Crystal  System  Functional  Remark  Result
bare Pt(111)  ordered monolayer of the carboxylic acid C19H38O2 (R-COOH → RCOO* + ½ H2, R = octadecyl), 5 molecules per nm², 1 per cell  rev-vdW-DF2  this kind of calculation missed its lab check; such changes were mostly too negative  change in work function on coating -2.19 eV
bare Ta(110)  ordered monolayer of the amine C12H27N (R-NH2 → RNH2*, R = dodecyl), 5.21 molecules per nm², 2 per cell  BEEF-vdW on rev-vdW-DF2 geometries  this kind of calculation missed its lab check; such changes were mostly too negative  change in work function on coating -3.04 eV
bare Cu(110) surface  ordered monolayer of the phosphonic acid C4H11O3P (R-PO(OH)2 → RPO3H* + ½ H2, R = butyl), grafting density 3.19 molecules/nm², 2 per simulation cell  BEEF-vdW on rev-vdW-DF2 geometries  this kind of calculation missed its lab check; such changes were mostly too negative; a thicker slab binds a little more weakly  change in work function on coating -0.81 eV
bare Al(111)  ordered monolayer of the phosphonic acid C11H26NO3P (R-PO(OH)2 → RPO3H* + ½ H2, R = 11-aminoundecyl), 4.15 molecules per nm², 2 per cell  r2SCAN+rVV10 on rev-vdW-DF2 geometries  this kind of calculation missed its lab check; such changes were mostly too negative; a thicker slab binds a little more weakly  change in work function on coating -2.25 eV
bare (110) surface of RuO2  ordered monolayer of the alcohol C12H26O (R-OH → RO* + H*, R = dodecyl, H* on a surface anion), grafting density 3.4 molecules/nm², 2 per simulation cell  r2SCAN+rVV10 on rev-vdW-DF2 geometries  this kind of calculation missed its lab check; r2SCAN+rVV10's magnetism here may be an artefact; such changes were mostly too negative; without spin, though the layer may be magnetic  change in work function on coating -0.58 eV
clean β-Ga2O3 (010) surface  ordered monolayer of the sulfonic acid C18H38O3S (R-SO3H → RSO3* + H*, R = octadecyl, H* on a surface anion), grafting density 1.46 molecules/nm², 1 per simulation cell  optB88-vdW on rev-vdW-DF2 geometries  this kind of calculation missed its lab check; such changes were mostly too negative  change in work function on coating (the step in the vacuum level, with no band bending) -0.71 eV
bare Ru(0001) surface  ordered monolayer of the carboxylic acid C12H25NO2 (R-COOH → RCOO* + ½ H2, R = 11-aminoundecyl), grafting density 4.54 molecules/nm², 2 per simulation cell  optB88-vdW on rev-vdW-DF2 geometries  this kind of calculation missed its lab check; such changes were mostly too negative; noisy by about 0.05 eV  change in work function on coating -2.39 eV
bare Pd(111)  ordered monolayer of the amine C6H7N (R-NH2 → RNH2*, R = phenyl), 4.36 molecules per nm², 2 per cell  r2SCAN+rVV10 on rev-vdW-DF2 geometries  this kind of calculation missed its lab check; r2SCAN+rVV10's magnetism here may be an artefact; such changes were mostly too negative; not every molecule is bonded to the surface  change in work function on coating -1.74 eV
uncoated rutile-phase TiO2(110)  ordered monolayer of the phosphonic acid C10H6F17O3P (R-PO(OH)2 → RPO3H* + H*, R = 1H,1H,2H,2H-perfluorodecyl, H* on a surface anion), grafting density 2.61 molecules/nm², 1 per simulation cell  rev-vdW-DF2  this kind of calculation missed its lab check; sensitive to the slab's thickness; such changes were mostly too negative  change in work function on coating (the step in the vacuum level, with no band bending) 0.25 eV
bare Au(111) surface  ordered monolayer of the amine C10H6F17N (R-NH2 → RNH2*, R = 1H,1H,2H,2H-perfluorodecyl), grafting density 2.75 molecules/nm², 1 per simulation cell  optB88-vdW on rev-vdW-DF2 geometries  this kind of calculation missed its lab check; such changes were mostly too negative; noisy by about 0.05 eV; without the herringbone reconstruction  change in work function on coating -1.24 eV
bare tetragonal W2N(001), of the β-Mo2N type  ordered monolayer of the amine C6H7N (R-NH2 → RNH2*, R = phenyl), 3.64 molecules per nm², 2 per cell  r2SCAN+rVV10 on rev-vdW-DF2 geometries  this kind of calculation missed its lab check; such changes were mostly too negative; a ring has leant over, and binds through its carbons  change in work function on coating -1.94 eV
bare Ir(111) surface  ordered monolayer of the carboxylic acid C7H5F9O2 (R-COOH → RCOO* + ½ H2, R = 1H,1H,2H,2H-perfluorohexyl), grafting density 3.14 molecules/nm², 2 per simulation cell  rev-vdW-DF2  this kind of calculation missed its lab check; such changes were mostly too negative  change in work function on coating 0.05 eV